Calculated properties

cubic La8Sb7 [Fm-3m, no. 225] by r²SCAN => net magnetic moment 0.09 μB per atom